r²SCAN gives Pd$_{3}$NaB(0001) in P6/mmm a γ$_{surf}$ of 1.09 J/m2.
r²SCAN predicts that η-Zn$_{3}$Zr$_{3}$O has a highest magnetic moment on any atom of 0.04 μ_B, a magnetization of 0.03 T and a Fermi-level spin polarization magnitude of 9 %.
r2SCAN+D4, from the Fermi surface gives Bi$_{4}$SeS$_{2}$ in R-3m a mean plasma energy ħω_p of 1.34 eV.
r²SCAN gives CuSrSb in P6$_{3}$/mmc an E$_{f}$ of -0.83 eV/atom.
r2SCAN+D4 gives HfMo7S16 in Cm a bulk modulus of 55 GPa.
r²SCAN predicts that Ag2FeSnSe4 in I-4 has a bulk modulus of 52 GPa.
r²SCAN gives AlPd$_{3}$ in Pm-3m a mass per unit volume of 9.91 g/cm3, a cohesive energy of the solid of 4.57 eV/atom and a DOS at E$_{F}$ of 0.739 per eV per atom.
r2SCAN, for its lowest face gives NaTc3P2 in C2/m a γ$_{s}$ of 0.38 J/m2 and a WF of 2.74 eV.
HSE06 gives CdAg$_{2}$SiTe$_{4}$ in I-42m a theoretical direct band gap of 1.07 eV and a theoretical E$_{g}$^SOC of 0.84 eV.
r²SCAN predicts that GaZrRh$_{2}$ in I4/mmm has a bulk modulus of 197 GPa.
r²SCAN gives B20 SnRh a bulk modulus of 160 GPa.
r2SCAN+D4 predicts that the (0001) surface of WSeS in P-3m1 has a γ$_{surf}$ of 0.17 J/m2.
r²SCAN predicts that Sc3Al in P63/mmc has a total magnetic moment per atom of 0.41 μ_B/atom.
r²SCAN gives interstitial H in Gd3Cu3Sb4 in I-43d (remark: may include the filling of a band) a binding energy of an extra hydrogen atom to the host lattice of -1.10 eV.
r²SCAN gives AuHf$_{3}$N in Cmcm a mass per unit volume of 14.78 g/cm3, an energy relative to the most stable decomposition products of -63 meV per atom, a cohesive energy of the solid of 6.63 eV/atom and a DOS at E$_{F}$ of 0.53 per eV per atom.
HSE06 predicts that Ca$_{4}$Sb$_{2}$Te in I-42d has an E$_{f}$ of -1.36 eV/atom.
r²SCAN gives MnLaGe$_{2}$ in Cmcm an E$_{form}$ of the lowest-energy stoichiometric antisite pair of 1.39 eV.
r²SCAN predicts that NbH in Cmme has a modulus of elasticity in shear of 71 GPa and an E-modulus of 188 GPa.
r²SCAN gives Hf3ZrN4 in Cmmm a bulk modulus of 277 GPa.
HSE06 gives Bi$_{2}$YO$_{4}$Br in P4/mmm a theoretical VBM–CBM gap of 2.29 eV.
r²SCAN gives interstitial Mg in bixbyite In2O3 in Ia-3 a binding energy of an extra magnesium atom to the host lattice of -0.35 eV, an insertion voltage for a single Mg atom of -0.18 V, a V(host + one Mg atom) − V(host) of 15.9 Å³ and a ΔM$_{tot}$ of the cell on adding one Mg atom of 0.00 μ_B.
r2SCANh predicts that TlBa16Cu15O24 in Cm has a volume of 21.3 Å3/atom.
r²SCAN gives the (100) surface of Ti3V3Ge5 in C2/m a γ$_{surf}$ of 1.67 J/m2.
r²SCAN gives the (001) surface of gamma-Y2Si2O7 in P21/c a γ$_{surf}$ of 1.40 J/m2.
r²SCAN predicts that AlPdMg(103) in Imma has a vacuum work function of 4.14 eV.
r²SCAN predicts that Hf$_{5}$Ge$_{3}$ in P6$_{3}$/mcm has a mass per unit volume of 12.15 g/cm3, an energy relative to the most stable decomposition products of 8 meV per atom, a cohesive energy of the solid of 6.17 eV/atom and a DOS at E$_{F}$ of 0.37 per eV per atom.
HSEsol predicts that ZrSnF6 in Fm-3m has a theoretical VBM–CBM gap of 5.55 eV.
r²SCAN gives Ga$_{4}$Co$_{5}$Fe in P4/mmm an E$_{f}$ of -0.20 eV/atom.
r2SCAN+rVV10 predicts that GaZr$_{4}$C$_{2}$(0001) in P6$_{3}$/mmc has a vacuum work function of 4.61 eV.
G0W0@r2SCAN (with r2SCAN's spin-orbit coupling added) predicts that GaZnAsS in R3m has a smallest direct bandgap in single-shot GW (G₀W₀) with spin–orbit effects of 2.05 eV and a theoretical difference between the direct and fundamental band gaps (G0W0+SOC) of 0.00 eV.
r2SCAN+D4 gives CdSb4Se7 in P-3m1 a mass per unit volume of 5.98 g/cm3 and an energy relative to the most stable decomposition products of 24 meV per atom.
r2SCAN+rVV10 predicts that CaZn2F6 in Pbcn has a volume of 12.0 Å3/atom.